{"compound": "reaction Ti(N(CH3)2)2Cl2* + H* → Ti(N(CH3)2)Cl2* + HN(CH3)2* on Si-terminated C54-TiSi2(111)", "method": "rev-vdW-DF2", "remark": "this method puts whole depositions too far uphill", "reaction energy with each species adsorbed separately [eV]": 0.19}
{"compound": "the reaction cyclo[CH(O)CHCHCHCHCH]* → C6H6* + O* on Ru(0001)", "method": "r2SCAN+rVV10//rev-vdW-DF2", "remark": "not checked against measurements", "reaction energy with each species adsorbed separately [eV]": -1.50}
{"compound": "amorphous Al2O3 with 7.2×10¹⁴ OH/cm²", "system": "reaction PCl3 → PCl2* + Cl*, simulation cell cross-section 1.11 nm²", "method": "HSE06-D3(BJ)//r2SCAN+rVV10", "remark": "not checked against measurements; one patch of a glass that a learned potential made; other bonds change too; the slab has a lower form", "reaction energy from the separated reactants to the adsorbed products, with the surface annealed [eV]": -1.09}
{"compound": "CHCHCCHC(ads) → CCHCCHC(ads) + H(ads) on the Rh(111) surface", "method": "RPBE//rev-vdW-DF2", "remark": "not checked against measurements", "reaction energy with each species adsorbed separately [eV]": 0.35}
{"compound": "the reaction CH2CCH2* + O* → CH2CCH* + OH* on Mo(321)", "method": "rev-vdW-DF2", "remark": "not checked against measurements", "reaction energy with each species adsorbed separately [eV]": 0.01}
{"compound": "cyclo[CH(CH3)CH2CH2CH2CH2]* → cyclo[C(CH3)CH2CH2CH2CH2]* + H* on Ir(111)", "method": "optB88-vdW//rev-vdW-DF2", "remark": "not checked against measurements", "reaction energy with each species adsorbed separately [eV]": 0.10}
{"compound": "decomposition of chemisorbed or physisorbed COH to surface-bound CO and H on Al/Sc-terminated Al3Sc(111)", "method": "optB88-vdW//rev-vdW-DF2", "remark": "not checked against measurements", "reaction energy with each species adsorbed separately [eV]": -1.01}
{"compound": "breakdown of CH3CH(CH3)NCCHNC(CH3)CH3 already adsorbed on Co/Si-terminated CoSi(100) into CH3CH(CH3)NCCHN* and CH3CCH3*", "method": "rev-vdW-DF2", "remark": "not checked against measurements", "reaction energy with each species adsorbed separately [eV]": 0.17}
{"compound": "reaction Ni(CH2CCH2)(Cp)* → Ni(Cp)* + CH2CCH2* on Ni-terminated δ-Ni2Si(100) (axes b < a < c)", "method": "rev-vdW-DF2", "remark": "this method puts whole depositions too far uphill", "reaction energy with each species adsorbed separately [eV]": -0.10}
{"compound": "CuCl* + B* → Cu* + BCl* on Cu(111)", "method": "optB88-vdW//rev-vdW-DF2", "remark": "this method puts whole depositions too far uphill", "reaction energy with each species adsorbed separately [eV]": -1.01}
{"compound": "the reaction Mo(CO)2* → Mo(CO)* + CO* on Mo/N-terminated β-Mo2N(001)", "method": "optB88-vdW//rev-vdW-DF2", "remark": "this method puts whole depositions too far uphill; the surface itself rearranges", "reaction energy with each species adsorbed separately [eV]": 0.82}
{"compound": "Si(001)-(2×1):H with one P atom in the nearest like top-layer position not directly bonded to the reaction site, which is itself not part of the H coverage", "system": "reaction Cl* + H* → HCl(g) (recombinative desorption) at the two atoms of one dimer (Si-Cl and Si-H), no H on P, 2.36 nm² surface cell", "method": "rev-vdW-DF2//r2SCAN+rVV10", "remark": "not checked against measurements; a bare dimer is flat rather than buckled in some state", "E_rxn to fully separated products [eV]": 2.79, "reaction energy ΔE before by-product desorption, products adsorbed [eV]": 2.73, "energy needed to release the adsorbed product into the gas phase [eV]": 0.06}
{"compound": "breakdown of CHCO already adsorbed on nickel (111) into CH* and CO*", "method": "r2SCAN+rVV10//rev-vdW-DF2", "remark": "not checked against measurements", "reaction energy with each species adsorbed separately [eV]": -0.58}
{"compound": "hydrogenated amorphous silicon nitride (SiN:H) with 20% H (modelled as Si44N62H26)", "system": "reaction Si-H + H2 → Si-H + H2 of one molecule with one Si-H bond, at one 1.47 Å bond picked as typical, with the attacked Si bonded to 1 H and 3 N, and the leaving H to 1 Si", "method": "r2SCAN on r2SCAN+rVV10 geometries", "remark": "the same calculation in r2SCAN+rVV10 missed its lab check on reaction energies; the glass is a bond-switching model; an exchange, so it measures only a rearrangement of the glass", "energy change on reaction (starting from the free gas and the empty glass, by-product lost to the gas phase, negative if energetically favoured) [eV]": 0.00}
{"compound": "Y2Si2O7 with an amorphous structure", "system": "reaction Y-O + HF → Y-F + H-O of one molecule with one Y-O bond, at one 2.41 Å bond chosen for a low-lying TS, where the attacked Y has 8 O neighbors and the leaving O has 1 Si and 3 Y, at 96°, 101° and 151° to the bond", "method": "r2SCAN+rVV10", "remark": "this method missed its lab check on reaction energies; a learned potential made the glass; other bonds change too; the search is unsure in glasses with a metal; the molecule falls apart with no barrier; the attacked bond doesn't fully break", "energy of reaction from the separated gas molecule and glass, negative when energetically favored [eV]": -1.69}
{"compound": "amorphous SiO2 with 4.1×10¹⁴ OH/cm²", "system": "reaction O-[C6H15Si]* + Hf(NMe2)4 → O-Hf(NMe2)3* + [C6H15Si]NMe2 (Hf(NMe2)4 = tetrakis(dimethylamido)hafnium) at a full inhibitor layer of butyl(dimethylamino)dimethylsilane (bound by SiMe2(nBu)(NMe2) + H* → SiC6H15* + C2H7N; 2.1 per nm²), simulation cell cross-section 1.45 nm²", "method": "optB88-vdW//r2SCAN+rVV10", "remark": "not checked against measurements; one patch of a glass that a learned potential made; the separated products may be too high; the slab has a lower form", "reaction energy to the fully separated products, referenced to the separated reactants [eV]": 0.45}
{"compound": "H-terminated Si(001)-(2×1) except at the reaction site", "system": "reaction CH3* + H* → CH4(g) (recombinative desorption) at the two atoms of one dimer (Si-CH3 and Ge-H), periodic surface cell, 2.36 nm²", "method": "ωB97M-V//r2SCAN+rVV10", "remark": "not checked against measurements; other bonds change too; the surface rearranged as it relaxed", "E_rxn to fully separated products [eV]": 1.77, "reaction energy ΔE before by-product desorption, products adsorbed [eV]": 1.55, "energy needed to release the adsorbed product into the gas phase [eV]": 0.22}
{"compound": "surface step CH2NH(ads) → CH2N(ads) + H(ads) on CsCl-structured RuSi(110) with mixed Ru/Si termination", "method": "RPBE//rev-vdW-DF2", "remark": "not checked against measurements", "reaction energy with each species adsorbed separately [eV]": -0.20}
{"compound": "decomposition of adsorbed CH2NH to adsorbed CH2N and adsorbed H on silicon-terminated HfSi(210) (indexed with b < c < a)", "method": "RPBE//rev-vdW-DF2", "remark": "not checked against measurements", "reaction energy with each species adsorbed separately [eV]": -0.09}
{"compound": "amorphous TiO2 with 4.1×10¹⁴ OH/cm²", "system": "reaction O-[C3H9Si]* + Ti(NMe2)4 → O-Ti(NMe2)3* + [C3H9Si]NMe2 (Ti(NMe2)4 = tetrakis(dimethylamido)titanium) at a full inhibitor layer of (dimethylamino)trimethylsilane (bound by SiMe3(NMe2) + H* → SiC3H9* + C2H7N; 3.4 per nm²), simulation cell cross-section 1.46 nm²", "method": "r2SCAN+rVV10", "remark": "not checked against measurements; one patch of a glass that a learned potential made", "ΔE_rxn (separated reactants → adsorbed products) [eV]": 0.25}
{"compound": "bare HfO2(-111) in the monoclinic phase", "system": "reaction Hf(NMe2)3* → Hf(NMe2)2* + NMe2* (further dissociation; following Hf(NMe2)4 → Hf(NMe2)3* + NMe2*; the grafted Hf is bonded to three O of the surface), periodic surface cell, 1.31 nm²", "method": "r2SCAN+rVV10", "remark": "not checked against measurements", "reaction energy [eV]": 1.29}
{"compound": "bare W(110)", "system": "reaction Mo(CO)6 → Mo(CO)5* + CO* at a full inhibitor layer of iodoethane (bound by EtI → C2H4* + I* + ½ H2; 2.7 per nm²), 1.48 nm² cell", "method": "optB88-vdW//r2SCAN+rVV10", "remark": "not checked against measurements; the inhibitors move aside, over an unknown barrier", "ΔE_rxn (separated reactants → adsorbed products) [eV]": -1.07}
{"compound": "the reaction CH3CHCH* → CH3CCH* + H* on Sc/Si-terminated ScSi(010) (axes c < a < b)", "method": "rev-vdW-DF2", "remark": "not checked against measurements; the program warned about an electronic state", "reaction energy with each species adsorbed separately [eV]": 0.23}
{"compound": "Pt(111) with 0.9×10¹⁴ O/cm² on its terrace", "system": "etch step *Pt + *O → PtO(g) (the Pt is an adatom, and takes O from the terrace), 1.07 nm^2 surface supercell", "method": "RPBE//r2SCAN+rVV10", "remark": "not checked against measurements; its electronic state is in doubt", "energy change to the adsorbed product in its lowest-energy binding mode found [eV]": -0.73}
{"compound": "amorphous WO3 slab with a surface OH density of 4.1 per nm², modeling the native oxide on tungsten", "system": "reaction O-H* + Hf(NMe2)4 → O-Hf(NMe2)3* + HNMe2 (Hf(NMe2)4 = tetrakis(dimethylamido)hafnium) at a full inhibitor layer of (dimethylamino)trimethylsilane (bound by SiMe3(NMe2) + H* → SiC3H9* + C2H7N; 2.7 per nm²), simulation cell cross-section 1.46 nm²", "method": "rev-vdW-DF2//r2SCAN+rVV10", "remark": "not checked against measurements; a surface atom is drawn up, over an unknown barrier; one patch of a glass that a learned potential made", "ΔE_rxn (separated reactants → adsorbed products) [eV]": 0.78, "reaction energy to the fully separated products, referenced to the separated reactants [eV]": 1.56}
{"compound": "clean Si(100) surface in the p(2×2) buckled-dimer reconstruction", "system": "etch step CCl4(g) → CCl (on 3 Si) + 3 Cl (each on 1 Si), with the surface's Si-Si parted (CCl4 breaking its C-Cl bond), 1.18 nm^2 surface supercell", "method": "RPBE//r2SCAN+rVV10", "remark": "not checked against measurements", "energy of the product relative to the separated reactants [eV]": -4.83}
{"compound": "Nb(CH3)3Cl2* + SiH3* -> Nb(CH3)3Cl* + SiH3Cl* on Si-terminated NbSi2 (10-12)", "method": "optB88-vdW//rev-vdW-DF2", "remark": "this method puts whole depositions too far uphill", "reaction energy with each species adsorbed separately [eV]": 0.23}
{"compound": "surface step IrH(CO)3* + H* → Ir(CO)3* + H2* on the Al/Ir-terminated (110) face of IrAl", "method": "optB88-vdW//rev-vdW-DF2", "remark": "this method puts whole depositions too far uphill", "reaction energy with each species adsorbed separately [eV]": 0.53}
{"compound": "dissociative splitting of B2(ads) to 2 B(ads) over Al-terminated Al3Ti (110)", "method": "optB88-vdW//rev-vdW-DF2", "remark": "not checked against measurements; the surface itself rearranges", "reaction energy with each species adsorbed separately [eV]": 1.77}
{"compound": "reaction Ni(cyclo[C(CHCH3)CHCHCHCH])(EtCp)* → Ni(EtCp)* + cyclo[C(CHCH3)CHCHCHCH]* on Al/Ni-terminated NiAl(110)", "method": "r2SCAN+rVV10//rev-vdW-DF2", "remark": "this method puts whole depositions too far uphill", "reaction energy with each species adsorbed separately [eV]": -1.12}
{"compound": "elementary step CH3C(CH2)NCCH2* + * → CH3C(CH2)N* + CH2C* on Si-terminated NiSi2(111)", "method": "rev-vdW-DF2", "remark": "not checked against measurements", "reaction energy with each species adsorbed separately [eV]": 0.25}
{"compound": "breakdown of CH3NH already adsorbed on N/Ti-terminated TiN(100) into CH3* and NH*", "method": "rev-vdW-DF2", "remark": "not checked against measurements", "reaction energy with each species adsorbed separately [eV]": 0.72}